{"formula": "4H-carborundum", "case": "P63mc starting geometry (form 2)", "xc": "revPBE", "remark": "doubtful: it includes the strain energy of another functional's geometry", "energy relative to the P3m1 structure [meV/atom]": -0.18}
{"formula": "wurtzite SiGe", "sg": "P63mc", "xc": "LDA", "remark": "doubtful: it includes the strain energy of another functional's geometry", "energy relative to the P3m1 structure [meV/atom]": 1.07}